Computed values

Crystal & Space group & Case & Theory & Remark & Result \\
\hline
orthorhombic Ag$_{11}$CuSn$_4$ & Pmm2 & (001) plane strained biaxially by +2.4% & revTPSS & doubtful: the k-mesh, or the interpolation on it, may be too coarse & density of states within about 0.4 eV of the Fermi level 0.258 states/eV per atom \\
monoclinic HfZrN & Pm & (001) plane strained biaxially by +0.75% & PBEsol & - & density of states within about 0.4 eV of the Fermi level 0.490 states/eV per atom; energy relative to the unstrained cell 1.520 meV/atom; mean in-plane stress, positive in tension 2.357 GPa \\
trigonal W$_2$MoReS$_8$ & P3m1 & (11$\bar{2}$0) plane strained biaxially by -0.8% & optB88-vdW & - & density of states within about 0.4 eV of the Fermi level 0.247 states/eV per atom \\
orthorhombic WTiO$_4$ & Pnc2 & under uniaxial strain of -2.4% in the [100] direction, other dimensions fixed & PBE & - & density of states within about 0.4 eV of the Fermi level 0.619 states/eV per atom; energy relative to the unstrained cell 6.491 meV/atom; uniaxial stress, positive in tension -8.465 GPa \\
hexagonal CuO & P6$_3$/mmc & (0001) plane strained biaxially by +3% & PBEsol+D3(BJ) & doubtful & density of states within about 0.4 eV of the Fermi level 1.057 states/eV per atom \\
trigonal In$_8$WSSe$_6$ & P3m1 & - & optB88-vdW & - & density of states within about 0.4 eV of the Fermi level 0.270 states/eV per atom \\
NaPb5 & P-421m & on the lattice of NaSn5 & WC & - & density of states within about 0.4 eV of the Fermi level 0.470 states/eV per atom \\
rhombohedral Ge$_3$Ga$_2$S$_6$ & R3m & - & rev-vdW-DF2 & - & density of states within about 0.4 eV of the Fermi level 0.164 states/eV per atom \\
trigonal Li$_{13}$Sn$_5$ & P$\bar{3}$m1 & ε_[1$\bar{1}$00] = -1.6%, uniaxial & PBE & - & density of states within about 0.4 eV of the Fermi level 0.183 states/eV per atom \\
tetragonal Fe$_3$Co$_2$Cu$_7$ & P$\bar{4}$m2 & at p = 16 GPa & PBEsol & - & density of states within about 0.4 eV of the Fermi level 0.857 states/eV per atom; spin polarisation near the Fermi level -59.95 %; largest spin moment on one atom 2.491 μB \\
VSn2 & Fddd & +1.6% uniaxial strain along [010], other dimensions held & PBEsol & - & density of states within about 0.4 eV of the Fermi level 0.706 states/eV per atom; energy relative to the unstrained cell 2.751 meV/atom; uniaxial stress, positive in tension 2.822 GPa \\
monoclinic TaSn$_3$Se$_8$ & P2/m & - & LDA & - & density of states within about 0.4 eV of the Fermi level 0.237 states/eV per atom \\